First-principles data

monoclinic TaNb₂CN₂ (space group C2) / DFT (LDA) (remark: doubtful: the k-mesh, or the interpolation on it, may be too coarse) / density of states within about 0.2 eV of the Fermi energy: 0.423 states/eV per atom
hexagonal CrN (space group P-6m2), applied [1-100]–[11-20] shear of +2.25% / LAK / density of states within about 0.2 eV of the Fermi energy: 0.735 states/eV per atom / mean carrier speed at the Fermi energy: 3.226 10⁵ m/s / E(ε) − E(0): 3.300 meV atom⁻¹ / τ: 5.738 GPa
face-centered cubic Au / DFT-PBE / density of states within about 0.2 eV of the Fermi energy: 0.273 states/eV per atom / mean carrier speed at the Fermi energy: 13.90 10⁵ m/s
SrCaRu2O6 (space group Amm2), -2% uniaxial strain along [010] / DFT-PBEsol / density of states within about 0.2 eV of the Fermi energy: 0.709 states/eV per atom / E(ε) − E(0): 5.401 meV atom⁻¹ / σ_uniaxial (tensile > 0): -6.842 GPa
HfZrV2Si4 (space group Pmm2) / DFT-r2SCAN / density of states within about 0.2 eV of the Fermi energy: 0.433 states/eV per atom
TaWB2 (space group R-3m) / DFT-PBEsol / density of states within about 0.2 eV of the Fermi energy: 0.331 states/eV per atom / mean carrier speed at the Fermi energy: 5.314 10⁵ m/s
NiZnN2Cl2 (space group Amm2), at 6 GPa / rev-vdW-DF2 (remark: doubtful: the average over energy may be far from the value at the Fermi level itself, and can even change the other way) / density of states within about 0.2 eV of the Fermi energy: 0.412 states/eV per atom
trigonal ZrTaNb₂N₄ (space group P3m1), +2.4% biaxial strain parallel to (0001) / DFT-PBE / density of states within about 0.2 eV of the Fermi energy: 0.269 states/eV per atom
orthorhombic LiCuInS₃ (space group Imm2), at 4.5 GPa / DFT-PBEsol / density of states within about 0.2 eV of the Fermi energy: 0.339 states/eV per atom
hexagonal RhCo (space group P-6m2), +1.2% biaxial strain parallel to (10-10) / DFT-PBE / density of states within about 0.2 eV of the Fermi energy: 1.054 states/eV per atom / mean carrier speed at the Fermi energy: 3.708 10⁵ m/s / spin polarization P close to the Fermi level: -23.03 % / highest spin moment of any atom: 1.988 Bohr magnetons
tetragonal Sr₂TiBiO₆ (space group P4/mmm) / optB88-vdW / density of states within about 0.2 eV of the Fermi energy: 0.091 states/eV per atom
hexagonal WP (space group P-6m2) / optB88-vdW / density of states within about 0.2 eV of the Fermi energy: 0.402 states/eV per atom / mean carrier speed at the Fermi energy: 6.501 10⁵ m/s / modulus of rigidity (Hill average): 133.8 GPa / aggregate Young's modulus Y (VRH): 336.2 GPa / elastic stiffness coefficient c11: 352.8 GPa / elastic stiffness coefficient c12: 132.3 GPa
orthorhombic RhCu (space group Cmmm) / WC / density of states within about 0.2 eV of the Fermi energy: 1.260 states/eV per atom / mean carrier speed at the Fermi energy: 3.484 10⁵ m/s
orthorhombic Ni₃Fe (space group Pmmn), applied [100]–[001] shear of +4.5% / PW91 / density of states within about 0.2 eV of the Fermi energy: 0.848 states/eV per atom / spin polarization P close to the Fermi level: -62.27 % / highest spin moment of any atom: 2.735 Bohr magnetons; vs experiment: unstrained Ni3Fe (Cu3Au type, Pm-3m): ordered moment = 2.99 μB (for Fe, ordered state)
tetragonal SrZn₂Ga₂ (space group P4/nmm) / DFT-PBEsol / density of states within about 0.2 eV of the Fermi energy: 0.352 states/eV per atom
Co3Pt2Cu3 (space group P4mm), -3% biaxial strain in the (001) plane, other dimensions held / DFT (LDA) / density of states within about 0.2 eV of the Fermi energy: 0.850 states/eV per atom / spin polarization P close to the Fermi level: -47.10 % / highest spin moment of any atom: 1.538 Bohr magnetons